| formula | space group | case | theory | remark | formation energy [eV] |
|---|---|---|---|---|---|
| Zr2Ti2NbN5 | R3m | neutral Nb-on-Zr antisite (site 2 of 2), 40-atom cell, from the pure elements | r2SCAN+SOC | - | 1.26 |
| MgGa6Al | No. 123 | neutral V_Mg, 32-atom cell, from the pure elements | r2SCAN meta-GGA | - | 0.37 |
| H4CoO2Br2 | No. 12 | neutral O_i, 27-atom cell, from the pure elements | r2SCAN meta-GGA | doubtful: it includes the strain energy of another functional's geometry | 0.68 |
| Mg3Pt3In2 | No. 193 | neutral B_i, 32-atom cell, from the pure elements | DFT (PBEsol) | - | 0.74 |
| BaScIrO6 | P312 | neutral Ba interstitial, 27-atom cell, from the pure elements | DFT-LDA | doubtful: it includes the strain energy of another functional's geometry | -5.40 |
| NaSr2InBr6 | No. 146 | neutral V_Sr (site 2 of 2), 30-atom cell, from the pure elements | r2SCAN meta-GGA | doubtful: a reported test of magnetic order or of stability may not show what is said of it | 5.72 |
| HfTeHI | No. 160 | neutral V_I, 28-atom cell, from the pure elements | HSE06+D3(BJ) | doubtful: it includes the strain energy of another functional's geometry | 3.79 |
| actinium oxybromide | No. 129 | neutral Ac_i, 24-atom cell, from the pure elements | DFT-LDA | doubtful: it includes the strain energy of another functional's geometry | 7.31 |
| ordered InP0.6Sb0.4 | No. 5 | neutral V_Sb, 30-atom cell, from the pure elements | DFT-LDA | doubtful: it includes the strain energy of another functional's geometry | 2.78 |
| ordered Sn0.0625Si0.4375Ge0.5 | No. 111 | neutral V_Si (site 2 of 4), 32-atom cell, from the pure elements | HSE06 hybrid DFT | doubtful: it includes the strain energy of another functional's geometry | 3.06 |
| CdSn7O8 | No. 25 | neutral H_i, 32-atom cell, from the pure elements | vdW-DF-C09 | doubtful: it includes the strain energy of another functional's geometry | -0.10 |
| Ti5TaIr2 | No. 115 | neutral V_Ti (site 2 of 2), 32-atom cell, from the pure elements | r2SCAN+SOC | doubtful: it includes the strain energy of another functional's geometry | 2.74 |